At the r2SCAN level, a Ga atom (with a share of the trapped electrons; neighbours O at 1.89, 1.91 and 1.99 Å; nearest metal Zn at 2.37 Å; 4.7 Å from the defect) at interstitial H (charge -1; as a hydroxyl; nearest metals Zn at 2.4 Å, Zn at 2.5 Å, Zn at 2.6 Å, Zn at 2.6 Å and Ga at 3.2 Å) in amorphous Ga-Zn oxide (Ga:Zn = 1:2) (remark: not checked against measurements; a learned potential made the glass; metals trap two of the electrons, and in HSE06 such forms are almost never as stable as charge +1; includes a lasting rearrangement of the glass; without the cell's charged background, about 0.2 eV higher per unit of positive charge; with the core hole its sign may differ) shows a Ga 1s binding energy shift in the initial-state approximation, relative to the Ga mean in the pristine film of -0.26 eV and a Ga 1s binding energy shift without final-state effects, relative to the same atom in the absence of the defect of -0.21 eV.

According to r2SCAN, a Ga atom (bonded to 4 O; 3.47 Å from the defect) at an O vacancy (charge 0; the missing O was bonded to 2 In and 1 Ga; nearest metals Ga at 1.5 Å, In at 1.7 Å, In at 2.2 Å, Ga at 3.3 Å and Ga at 3.5 Å) in amorphous In-Ga-Zn oxide (In:Ga:Zn = 1:1:2) (remark: not checked against measurements; a learned potential made the glass; with the core hole its sign may differ) has a Ga 1s binding energy shift in the initial-state approximation, relative to the Ga mean in the pristine film of -0.21 eV and a Ga 1s binding energy shift without final-state effects, relative to the same atom in the absence of the defect of -0.14 eV.